First-principles data

Task: estimate the r2SCAN result for an O atom (bonded to 1 In and 2 Ga; 2.57 Å from the defect) at an O vacancy (charge 0; the missing O was bonded to 3 In and 1 Ga; nearest metals In at 1.8 Å, In at 2.0 Å, In at 2.2 Å, Ga at 2.4 Å and Ga at 3.3 Å) in InGaZnO4 (amorphous) (remark: such values missed their lab check; a learned potential made the glass).
Answer: electric quadrupole coupling constant C_Q of the O-17 nucleus 6.49 MHz and quadrupolar asymmetry parameter ηQ 0.53